crystal; case; theory; remark; E_seg vs. substitutional solute in bulk Mo (E_seg < 0: segregation favored) [eV]
Ti solute at the Σ17 (530)[001] symmetrical tilt GB in bcc Mo; one Mo atom replaced by solute per 0.87 nm² of GB, 1.9 Å from the boundary plane; DFT-r2SCAN; this method missed its lab check; 0.19